Computed values

According to DFT (r2SCAN), YNiSb (space group P63mc) has a formation energy per atom of -0.92 eV/atom.
At the r2SCAN+rVV10 level, C20H12Cl2HgN2 (space group P2/c) shows a nitrogen electric field gradient (V_zz) of -6.88 ×10²¹ V/m², a η of the EFG at N of 0.20, a magnitude of the N quadrupole coupling constant of 3.40 MHz, a highest-frequency N NQR line of 2.72 MHz, a chlorine electric field gradient (V_zz) of 19.2 ×10²¹ V/m² and a η of the EFG at Cl of 0.03.
According to DFT (r2SCAN), AgZn (space group Cmmm) has a width of the hyperbolic region of 0.00 eV and a mean imaginary dielectric constant ε₂ due to interband transitions at wavelengths of 800 to 2500 nm of 7.7.
At the r2SCAN+rVV10 shifted to the HSE06 gap level, Cs2PbCl4 (space group I4/mmm) shows a photon energy at which the direct absorption coefficient reaches 1 μm⁻¹ of 3.29 eV, a calculated absorption onset relative to the band gap of 0.00 eV, a photon energy at which the direct absorption coefficient reaches 10 μm⁻¹ of 4.03 eV, a direct absorption coefficient at 589 nm of 0.00 per μm and a maximum theoretical PV efficiency for a 0.5-micrometer-thick absorber (direct absorption only) of 2.3 %.
According to DFT (r2SCAN), UPdSn (space group P63/mmc) has an electronic density of states N(E_F) with SO coupling of 0.51 per eV per atom.
At the r2SCAN+rVV10 level, Ag5BiTe6 (space group C2/m) shows a mean Ag Bader volume of 19.8 Å³, a mean Bi Bader volume of 25.4 Å³ and a mean Te Bader volume of 30.7 Å³.
At the DFT (r2SCAN) level, SrYAg2 (space group Amm2) shows an unscreened Drude plasma frequency ħω_p of 3.59 eV, a minimum unscreened plasma energy over polarizations of 3.06 eV, a ħω of the lowest plasmon of 10.34 eV, a −Re(ε)/Im(ε) at a wavelength of 633 nm of 0.86, a fraction of incident sunlight absorbed by an opaque specimen of 36 % and a fraction of daylight transmitted by a 10-nm-thick film of 45 %.
According to DFT (r2SCAN), chalcopyrite MgSiN2 has an ab-plane effective electron mass of 0.45 m₀ and an electron mass parallel to the c-axis of 0.39 m₀.